Task: estimate the revTPSS result for ordered Hf0.5Zr0.5PtS3Se (Cm) (remark: doubtful: it includes the strain energy of another functional's geometry).
Answer: energy of mixing from ZrPtS3Se and HfPtS3Se in the P3m1 structure 0.209 meV/atom